Within r2SCAN+rVV10, the α-PbO$_{2}$ phase of TiO$_{2}$ with 1 P substituting for Ti and 1 N for O per 16-formula-unit cell (most stable configuration found, fully relaxed cell, P1 symmetry) (remark: not checked against measurements; the α-PbO2-type cell's phonons weren't tested) is found to have a length of the shortest cell axis of 4.512 angstrom, an intermediate unit-cell dimension of 4.912 angstrom, a longest cell parameter of 5.508 angstrom, a volume per f.u. of 30.50 Å3 and a maximum displacement from an ideal lattice site of 0.54 angstrom.
the anatase polymorph of TiO$_{2}$ with 1 Zn and 1 W incorporated substitutionally at Ti sites for every 16 formula units (lowest-energy configuration found, zero stress, space group Pmm2) was studied in r2SCAN+rVV10 (remark: not checked against measurements), where its length of the shortest cell axis equals 3.778 angstrom, its intermediate unit-cell dimension equals 3.788 angstrom, its longest cell parameter equals 9.591 angstrom, its volume per f.u. equals 34.32 Å3 and its maximum displacement from an ideal lattice site equals 0.19 angstrom.